DFT results

We ran RPBE on a Ge dangling bond backed by two Si and one Ge near the interface of SiO₂ on relaxed Si₀.₅Ge₀.₅(001) (0.5 Å into the Si0.5Ge0.5 from interface 2, total charge 0, reaction: Ge-H + H2O → Ge-OH + H2) (remark: one path at one site in one model; the products have a lower arrangement; not checked against measurements) and found that its E_TS − E_FS is 0.98 eV and its ΔE_rxn is 1.12 eV.
We ran r2SCAN+rVV10 on a Si dangling bond back-bonded to three O atoms near the Si(001)/SiO₂ interface, model 2 (2.6 Å into the amorphous SiO2 from interface 1, total charge 0, reaction: Si• + NH3 → Si-NH2 + H) (remark: one path at one site in one model; the bonds that change differ from those named; the released atom ends up bonded, not free; only one step of a longer route, starting from an intermediate; not checked against measurements) and found that its E_TS − E_FS is 0.91 eV.
When the reaction BH3(g) → BH2* + H* (dissociative adsorption) at two bonded surface atoms (bare Si and bare Si) on hydrogen-passivated silicon (110) surface outside the reaction site (1.25 nm² cell) is calculated with HSE06-D3(BJ)//r2SCAN+rVV10 with a ωB97M-V cluster correction (remark: r2SCAN+rVV10 missed its lab check on barriers; a higher saddle may lie on the way; the saddle covers only a later part of the step; the saddle covers only part of the step), the energy barrier of the reverse step is 0.37 eV.
We ran rev-vdW-DF2//r2SCAN+rVV10 on the etch step *TiF + *O + HF(g) + H2O(g) → *TiF-F + *O-H + H2O(g) (HF splitting its H-F bond over TiF and O, with H2O as the proton's relay) on (110)-oriented rutile TiO₂ whose fluorinated surface holds 5.2 terminal and 5.2 bridging F ligands per square nanometre (1.15 nm² cell) (remark: not checked against measurements; a higher saddle may lie on the way; sensitive to the slab's thickness; the product is barely a minimum; the saddle covers only a later part of the step; the saddle covers only part of the step; the surface is metastable, as it has a lower form) and found that its reverse barrier from the adsorbed products is 0.01 eV.
When the etch step (*Ge)2(*GeBr)GeBr + F(g) → (*Ge)2GeBrF + *GeBr• (F• breaking the Ge-Ge dimer bond) on dimer-reconstructed Ge(100)-(2×1) surface with each dimer atom capped by one Br (1.28 nm² cell) is calculated with HSE06-D3(BJ)//r2SCAN+rVV10 with a ωB97M-V cluster correction (remark: r2SCAN+rVV10 missed its lab check on barriers; a barrierless path may exist; any barrier to the etchant's arrival is left out; its electronic state is in doubt; semilocal DFT tends to lower or remove radicals' barriers; the saddle covers only a later part of the step; the saddle covers only part of the step), the E_b,rev is 0.39 eV.
When the etch step *Al + *OH + HBr(g) → *Al-Br + H2O(g) (HBr turning OH into H2O) on hydroxylated (0001) surface of α-Al₂O₃, with terminal and bridging OH at 5.1 and 5.1 nm⁻² respectively (1.37 nm² cell) is calculated with HSE06-D3(BJ)//r2SCAN+rVV10 (remark: not checked against measurements; a barrierless path may exist; a higher saddle may lie on the way; other bonds change too; the saddle covers only a later part of the step; the saddle covers only part of the step), the reverse barrier from the adsorbed products is 0.12 eV.
When the etch step (*Ge)SiCl3 + *Ge-Cl → *Ge + *Ge + SiCl4(g) (SiCl4 leaving, with a neighbour's Cl; once the site has reacted with 2 Cl2) on Si₀.₅Ge₀.₅(100)-(2×1):Cl (one Cl per dimer atom) (at the Si that starts bonded to Cl at 2.07, Cl at 2.07, Cl at 2.08, Cl at 2.68 and Ge at 2.55 Å, whose 2.55 Å bond breaks, 1.22 nm² cell) is calculated with r2SCAN+rVV10 (remark: this method missed its lab check on barriers; includes the strain of a crowded layer; may include the relief of strain in an etched pit; one random arrangement of the alloy), the reverse barrier from the adsorbed products is 2.16 eV.
When the etch step *Al + *NH2 + HF(g) + NH3(g) → *Al-F + NH3(g) + NH3(g) (HF turning NH2 into NH3, with NH3 as the proton's relay) on NH₂/H-terminated AlN(101̄0) (one NH₂ per surface Al, one H per surface N) (0.93 nm² cell) is calculated with HSE06-D3(BJ)//r2SCAN+rVV10 (remark: not checked against measurements; a barrierless path may exist; a higher saddle may lie on the way; the saddle covers only a later part of the step; the saddle covers only part of the step), the reverse barrier from the adsorbed products is 0.39 eV.